Crystal & System & Functional & Remark & Result \\
\hline
NEt3 adsorbed on TiN(111), with a full layer of O in the places of the next N, and H on one O in three & intact molecule, surface coverage 1.08 nm^-2 & r2SCAN+rVV10 & an idealized termination; at best metastable, as a reacted form is lower in r2SCAN+rVV10 & minimum nonbonded H(ads)···Ti(surf) distance 3.00 Å; maximum adsorption-induced C–C bond length change 0.015 Å; maximum adsorption-induced C–H bond length change -0.014 Å \\
SiMe4 adsorbed on hydroxylated anatase TiO2(001), with 4.7 terminal OH per nm² & coverage 0.78 per nm², intact & r2SCAN+rVV10 & the real surface's reconstruction is left out & minimum nonbonded H(ads)···Ti(surf) distance 3.02 Å; maximum adsorption-induced Si–C bond length change 0.010 Å \\